compound, space group, case, method, result
Cu7RuV, Imm2, -, MACE-MPA-0 (machine-learned potential), transverse speed of sound in a polycrystal 2.432 km/s; elastic Debye temperature 350.1 K
PdSbSr, P63/mmc, "(11-20) facet, 9.0 Å thick layer", GGA-PBEsol, work function 4.0 eV